Compound  Symmetry  System  Theory  Bulk modulus B_0 [GPa]
As3Cd3Pb2Sb3Sn  No. 8  -  PET-MAD-S 1.6 (machine-learned potential)  42
AgCu4NiIn2  Pm  -  PET-OMat-S (machine-learned potential)  110
BiCaCs  No. 129  at 3 GPa  HSE06  29
In2Pd6SbSn  No. 187  -  PET-OMat-S (machine-learned potential)  111
Br2Cl2Rb2Zn  No. 139  -  optPBE-vdW  21
Ni2CuAl4  I4/mmm  -  r²SCAN  124
O6P2Ra  No. 162  on the lattice of RaAs2O6  PET-MAD-S 1.6 (machine-learned potential)  74
TaPd6Bi  P4/mmm  -  HSE06  163
Zr4N  Pm-3m  -  PBEsol  144
Cu7Sb  No. 225  -  SevenNet-0 (machine-learned potential)  122
PdScTi  No. 189  -  PET-OMat-S (machine-learned potential)  104
H6Rb3Tc  No. 225  -  r²SCAN  24
Sc3PtNi2  P4/mmm  -  PBEsol  129
Mn5Zn  Cmmm  -  PET-OMat-S (machine-learned potential)  66
AgLa2Tb  No. 139  -  MACE-MPA-0 (machine-learned potential)  37
Ni2AgCu3  P4/mmm  -  PET-OMat-S (machine-learned potential)  146
FSeSm  No. 129  -  SevenNet-l3i5 (machine-learned potential)  95
Be3MgS3Se  No. 25  on the lattice of CdBe3S3Se  r²SCAN  73
Mn5Ta4V  No. 123  -  PET-OMat-S (machine-learned potential)  226
Be8Ta3Ti  Fmmm  -  PET-OMat-S (machine-learned potential)  153
CsCl-type InLa  Pm-3m  on the lattice of MgLa  r²SCAN  49
Hf2Nb2WC5  R3m  -  MACE-MPA-0 (machine-learned potential)  323
Al6Co3Ni2Rh  No. 139  -  PBEsol  187
Ga2O6Sr3  No. 139  -  MACE-MPA-0 (machine-learned potential)  111